{"compound": "B4C", "space_group": "Cm", "system": "Sb on C's site, on the 2a site with 6 B neighbours at a mean 1.74 Å", "method": "HSE06", "minimum Sb–B interatomic distance in charge state +1 [Å]": 1.93, "off-center displacement of Sb (charge state +1) [Å]": 0.30, "minimum Sb–B interatomic distance in charge state -1 [Å]": 1.98, "off-center displacement of Sb (charge state -1) [Å]": 0.39}